Computed values

Q: What does SevenNet-l3i5 (machine-learned potential) give for orthorhombic AlGaInSc (space group Pmmm, no. 47)?
A: The mean atomic volume is 19.3 Å3/atom.